First-principles data

| crystal | symmetry | method | result |
|---|---|---|---|
| Zn<sub>3</sub>AgMg<sub>2</sub> | Fmmm | r2SCAN | unscreened free-carrier plasma energy ħω_p 7.19 eV; energy of the lowest plasmon mode 10.94 eV; Q<sub>LSP</sub> (−ε′/ε″) at 633 nm 0.44; absorptance averaged over the solar spectrum in the opaque limit 21 %; visible light transmittance of a 10 nm film 13 %; hyperbolic bandwidth 0.00 eV |
| V<sub>2</sub>Bi<sub>4</sub>O<sub>11</sub> | P1 | r2SCAN+rVV10 | ΔH<sub>f</sub> -1.83 eV atom⁻¹ |
| K4ScPa3Te8 | R-3m | r2SCAN+rVV10 | calculated band gap including spin-orbit coupling 0.10 eV |
| InMgLaSe<sub>3</sub> | Cmcm | r2SCAN+rVV10 | magnitude of the Mg quadrupole coupling constant 6.18 MHz; highest Mg NQR frequency 1.83 MHz; electric field gradient (EFG) V<sub>zz</sub> at indium nuclei -2.01 ×10²¹ V/m²; η<sub>Q</sub>(In) 0.73; magnitude of the In quadrupole coupling constant 37.6 MHz; highest In NQR frequency 5.98 MHz |